Calculated properties

According to DFT (PBEsol), O diffusion along the Σ5 (210)[001] symmetric tilt grain boundary in fcc Ir (remark: the same calculation in r2SCAN missed its lab check) has a relative energy of substitutional O, referenced to the most stable O state there of 0.33 eV and an interstitial oxygen energy relative to the most stable oxygen state there of 0.00 eV.